compound & symmetry & case & theory & remark & result \\
\hline
Li$_{4}$NCl & R-3m & +1% biaxial strain in the (0001) plane & GLLB-SC & doubtful & effective mass of electrons 0.46 m_0 \\
HfAu$_{2}$Cu & P4/mmm & on the lattice of TaAu2Cu & DFT-HSE06 & doubtful & Fermi velocity averaged over the Fermi surface 7.729 10⁵ m/s \\